Formula  Space group  Case  Theory  Remark  N(E) within ~0.2 eV of EF [states/eV per atom]
CoPdOS  #160  -  AM05  doubtful  0.453
Pt2GeSi  Pmma  -2% biaxial strain in the (001) plane  DFT-PBE  -  0.161